DFT results

With HSE06, we obtain for Mg-site In in monoclinic Mg2Si2PAs3 (C2) (1 in 8) a calculated widest gap in the density of states around EF of 1.572 eV and a calculated energy gap between occupied and unoccupied states of 0.000 eV. With r2SCAN, we obtain for Cl-site Br in trigonal Na3InCl6 (1 in 24) a calculated widest gap in the density of states around EF of 4.189 eV and a calculated energy gap between occupied and unoccupied states of 4.189 eV. Calculations on Si-site Cr in monoclinic silicon disulfide (P21/c) (1 in 12) with HISS yield a calculated widest gap in the density of states around EF of 2.337 eV, a calculated energy gap between occupied and unoccupied states of 2.337 eV, a M_tot per cell of 2 Bohr magnetons and a highest spin magnetic moment among all atomic sites of 2.261 Bohr magnetons. Calculations on a neutral Br vacancy (20-fold site) in AgBi3O4Br2 (Amm2) (30-atom cell) with SCAN+rVV10 yield a calculated widest gap in the density of states around EF of 1.689 eV and a calculated energy gap between occupied and unoccupied states of 0.000 eV. Calculations on GeSi4 (I41/a) with HSE06 yield a calculated widest gap in the density of states around EF of 1.108 eV and a calculated energy gap between occupied and unoccupied states of 1.108 eV. When Si0.8Ge0.2 (alloy, amorphous) is measured, the optical gap is 1.62 eV (film, hydrogenated (a-Si1-xGex:H), glow discharge). Calculations on orthorhombic Rb2PbO3 (rubidium lead oxide) (Pnma) with DD-RSH-CAM yield a calculated widest gap in the density of states around EF of 4.232 eV and a calculated energy gap between occupied and unoccupied states of 4.232 eV. With HSE06, we obtain for KP2BiSe6 (P21) a calculated widest gap in the density of states around EF of 2.652 eV and a calculated energy gap between occupied and unoccupied states of 2.652 eV. With PBEsol, we obtain for P substituting for O (next to 2 Pb) in K2PbO3 (Cmc21) (1 in 18) (remark: doubtful) a calculated widest gap in the density of states around EF of 0.645 eV. Calculations on Te-site Sb in trigonal cesium tellurite (P3) (1 in 6) with PBEsol yield a calculated widest gap in the density of states around EF of 2.567 eV and a calculated energy gap between occupied and unoccupied states of 0.668 eV. With PBEsol, we obtain for Mn-site Cu in tetragonal perovskite potassium manganese fluoride (I4/mcm) (1 in 8) a calculated widest gap in the density of states around EF of 1.748 eV and a calculated energy gap between occupied and unoccupied states of 0.000 eV. With r2SCAN+SOC, we obtain for monoclinic LaY5N6 (lanthanum yttrium nitride) (C2/m) a calculated widest gap in the density of states around EF of 0.576 eV and a calculated energy gap between occupied and unoccupied states of 0.576 eV. Calculations on Sc-site Lu in rhombohedral ScCrS3 (scandium chromium sulfide) (R-3) (1 in 6) with DD-r2SCANH yield a calculated widest gap in the density of states around EF of 1.645 eV, a calculated energy gap between occupied and unoccupied states of 1.645 eV, a M_tot per cell of 18 Bohr magnetons and a highest spin magnetic moment among all atomic sites of 2.927 Bohr magnetons.